DFT results

[r²SCAN+rVV10] PbZn4Sn3O12 in R3: E_form = -1.7 eV per atom